## (110) GeSiO₄ surface (space group C222₁), 15.2 Å thick
HSE06@PBE results
ionization potential: 9.64 eV

## (001) rock salt LiBr surface, 13.5 Å thick
DFT-LDA results
ionization potential: 6.69 eV

## (010) MgZnO₂ surface (space group Pmc2₁), 11.2 Å thick
HSE06@PBE results
ionization potential: 6.52 eV

## In2AlP3 (space group Imm2), (010) surface, 12.2 Å film
PBE+D3(BJ) results
ionization potential: 5.11 eV